First-principles data

Hg₂PBr (P3m1) was studied in MACE-MPA-0 (machine-learned potential), where its enthalpy of formation equals 0.00 eV/atom. Within PBEsol, titanium orthosilicate (C2) is found to have an enthalpy of formation of -2.94 eV/atom.